DFT results

Q: What does r2SCAN on PBEsol geometries give for randomly placed Mg atoms on Al sites in Al (Fm3̄m, cubic) (25.0 per 100 lattice sites)?
A: The approximate Al share of the projected DOS at the Fermi level is 80 % and the approximate Mg share of the projected DOS at the Fermi level is 20 %.

Q: What does r2SCAN on PBEsol geometries give for randomly placed Ar atoms on Al sites in CuAl2 (I4/mcm) (6.2 per 100 lattice sites, or 9% of the Al sites) (remark: the lattice partly rebuilt itself on relaxing; a cell changed shape, which a film might not allow; not fully relaxed)?
A: The approximate Cu share of the projected DOS at the Fermi level is 55 %, the approximate Al share of the projected DOS at the Fermi level is 42 % and the approximate Ar share of the projected DOS at the Fermi level is 3 %.

Q: What does r2SCAN on PBEsol geometries give for randomly placed Sn atoms on Mo sites in Mo (Im-3m) (12.0 per 100 lattice sites)?
A: The approximate Mo share of the projected DOS at the Fermi level is 96 % and the approximate Sn share of the projected DOS at the Fermi level is 4 %.

Q: What does r2SCAN on PBEsol geometries give for randomly placed Hf atoms on Si sites in NiSi (Pnma, orthorhombic) (12.0 per 100 lattice sites, or 24% of the Si sites) (remark: the lattice partly rebuilt itself on relaxing; a cell changed shape, which a film might not allow; not fully relaxed)?
A: The approximate Ni share of the projected DOS at the Fermi level is 73 %, the approximate Si share of the projected DOS at the Fermi level is 10 % and the approximate Hf share of the projected DOS at the Fermi level is 17 %.

Task: estimate the r2SCAN on PBEsol geometries result for randomly placed Ta atoms on Rh sites in Rh (Fm-3m) (2.9 per 100 lattice sites).
Answer: approximate Rh share of the projected DOS at the Fermi level 99 % and approximate Ta share of the projected DOS at the Fermi level 1 %

Q: What does r2SCAN on PBEsol geometries give for randomly placed F atoms on Ni sites in NiAl (Pm3̄m, cubic) (2.8 per 100 lattice sites, or 6% of the Ni sites) (remark: many defects may have changed form on relaxing)?
A: The approximate Ni share of the projected DOS at the Fermi level is 90 %, the approximate Al share of the projected DOS at the Fermi level is 9 % and the approximate F share of the projected DOS at the Fermi level is 1 %.

Q: What does r2SCAN on PBEsol geometries give for randomly placed Ta atoms on W sites in WC (P6̄m2, hexagonal) (2.9 per 100 lattice sites, or 6% of the W sites)?
A: The approximate W share of the projected DOS at the Fermi level is 80 %, the approximate C share of the projected DOS at the Fermi level is 14 % and the approximate Ta share of the projected DOS at the Fermi level is 7 %.

Task: estimate the r2SCAN on PBEsol geometries result for randomly placed Ar atoms on Si sites in TiSi₂ (Fddd, orthorhombic) (6.2 per 100 lattice sites, or 9% of the Si sites) (remark: many defects may have changed form on relaxing).
Answer: approximate Ti share of the projected DOS at the Fermi level 81 %, approximate Si share of the projected DOS at the Fermi level 17 % and approximate Ar share of the projected DOS at the Fermi level 2 %

Task: estimate the r2SCAN on PBEsol geometries result for randomly placed Ge atoms on Ta sites in Ta (Im-3m) (3.0 per 100 lattice sites).
Answer: approximate Ta share of the projected DOS at the Fermi level 100 % and approximate Ge share of the projected DOS at the Fermi level 0.0 %